Computed values

- CuAl2-type FeSn<sub>2</sub>: r²SCAN+DMFT at 600 K with a fixed double counting smaller of the magnetic-ion shares of the valence and conduction band edge states in DMFT, taken as 0 when no gap exists or a wide band sets it 0.00 %